Calculated properties

r2SCAN+U shifted to the HSE06 gap predicts that Ni3Ti2Te3O16 (Cm) has a theoretical absorption edge offset above E_g of 1.10 eV, an E_onset (direct absorption, α = 10/μm) of 4.62 eV, an optical absorption coefficient for vertical transitions at a wavelength of 589 nm of 0.0065 per μm and an ideal solar cell efficiency η (thickness L = 0.5 μm, direct absorption) of 5.2 %.
r2SCAN+U shifted to the HSE06 gap gives triclinic FeV₂O₆ (P1) a theoretical absorption edge offset above E_g of 0.15 eV, an E_onset (direct absorption, α = 10/μm) of 1.54 eV, an optical absorption coefficient for vertical transitions at a wavelength of 589 nm of 0.20 per μm and an ideal solar cell efficiency η (thickness L = 0.5 μm, direct absorption) of 20.4 %.